Within r²SCAN+rVV10, the band of the antisymmetric C-H stretch of CH3 bonded to N (the lower in wavenumber of 2 such; 4 modes per cell) at the reacting site after the step O-SiMe3* + SiH(NMe2)3 → O-SiH(NMe2)2* + SiMe3(NMe2) (earlier: SiMe3(NMe2) binds at O-H and loses NMe2 as HNMe2) on Q³ α-cristobalite SiO2(101) surface (4.9 SiOH nm⁻²) (slab model with a cell area of 1.6 nm²) (remark: the product may have lower forms) is found to have a mean bond distance of the stretching bonds of 1.097 angstrom and a longitudinal Cartesian force constant between the bonded atoms of 28.5 eV/Å².

The band of the O-H stretch of OH bonded to Si (one mode per cell) at the reacting site after the step H2O(g) → OH* + H* (at two bonded surface atoms (bare Si and bare Si)) on otherwise H-covered Si(110) (1.3 nm² cell) was studied in rev-vdW-DF2 (remark: the product may have lower forms), where its mean bond distance of the stretching bonds equals 0.975 angstrom.